First-principles data

Compound, Space group, System, Theory, Remark, Result
F atom adsorbed on the Al/Ir-terminated (110) surface of IrAl, -, -, detailed balance with unit sticking on optB88-vdW//rev-vdW-DF2, the same calculation in rev-vdW-DF2 missed its lab check on binding energies, log10 of the desorption rate constant in s⁻¹ at 200 °C -34.2; log10 of the desorption rate constant in s⁻¹ at 300 °C -25.8; log10 of the desorption rate constant in s⁻¹ at 400 °C -19.9
"In-Ga-Zn oxide (amorphous, 2:1:2 metal atomic ratio)", -, "14 O atoms (those within 4 Å of the defect) at an O vacancy holding one H (charge +1; as H on metal; the missing O was bonded to 3 In and 1 Ga; nearest metals Ga at 1.9 Å, In at 2.2 Å, In at 2.4 Å, In at 2.5 Å and Ga at 3.4 Å)", r2SCAN meta-GGA, "not checked against measurements; a learned potential made the glass; without the cell's charged background, about 0.2 eV higher per unit of positive charge", average initial-state O 1s core-level binding energy shift relative to the same atoms in the defect-free structure 0.16 eV
"fluorine-on-oxygen substitutional defect in InGaZnO4 (amorphous, low density, 5.24 g/cm³)", -, -, HISS, a learned potential made the glass; not checked against measurements, "site-to-site standard deviation of the oxygen vacancy filling energy (from ½F2, charge 0 → +1, EF at the conduction band minimum) 0.48 eV; site-to-site standard deviation of the oxygen vacancy filling energy (from ½F2, charge +2 → +1, EF at the conduction band minimum) 0.57 eV"
amorphous In-Zn oxide (In:Zn = 1:3), -, "Zn atom (neighbours O at 2.00, 2.01, 2.05 and 2.08 Å; H at 1.68 Å; nearest metal Zn at 2.80 Å; 1.68 Å from the defect) at interstitial H (charge 0; as H on metal; nearest metals Zn at 1.7 Å, Zn at 2.0 Å, Zn at 2.2 Å, Zn at 2.7 Å and Zn at 2.8 Å)", LAK on r2SCAN geometries, a learned potential made the glass; the structure isn't a minimum in HSE06; this form is never the stable one in HSE06, l = 0 component of the spin population in the atom's PAW augmentation sphere -0.001 electrons; on-site p spin magnetisation within the PAW radius 0.013 electrons; d contribution to the atomic spin moment inside the PAW sphere 0.067 electrons
Y in place of Hf paired with a vacancy of O at the 180° domain wall on (100) in polar orthorhombic (Pca21) Hf0.5Zr0.5O2, -, "with the tetragonal pattern reversed and the polar layers in register, cations ordered in planes that alternate along c, charge +1, defect at (0, 0, 0) and (0.25, -0.25, 0.25) of the non-polar parent's cell, 3-fold O site, one defect per 51 Å² of wall, wall moving with oxygen crossing the cation plane", HSE06 on r2SCAN+rVV10 geometries, not checked against measurements, clean-wall barrier for an equal wall area 0.106 eV
interstitial Ru in amorphous In2O3, -, "lowest-energy site per supercell, averaged over supercells", DD-PBE0 on r2SCAN geometries, not checked against measurements; a learned potential made the glass; charge or spin leaves the guest in some cells; an electronic state is unsure; inside a band, acceptor level (0/-1) above Ev 3.78 eV
single Pt atom on free-standing ML 1H-MoTe2 with one empty Te column, -, -, HSE06+rVV10 on r2SCAN+rVV10 geometries, the same calculation in r2SCAN+rVV10 missed its lab check, "binding energy at the most stable site, relative to the free atom (positive = bound) 5.93 eV; ETS − E_free atom for penetration through the sheet -5.02 eV; ΔE at the most stable site, relative to an adatom on the defect-free sheet -2.42 eV; ETS for penetration vs. adatom on the pristine sheet -1.51 eV"
β-Si3N4, P63/m, "Ge on Si's site next to a vacancy of N, on the N site with 3 Si neighbours at a mean 1.74 Å, net spin 0 μB at charge -1 and 1 μB at charge -2, in a metastable form at charge -1", DD-r2SCAN, such values missed their lab check, vertical emission energy for radiative electron capture at charge state -1 0.70 eV; vertical photoionisation energy for electron release from charge state -2 2.78 eV; vertical emission energy for recombination of a valence band hole with the defect in charge state -2 4.17 eV; vertical hole photoionization energy of the defect in charge state -1 6.25 eV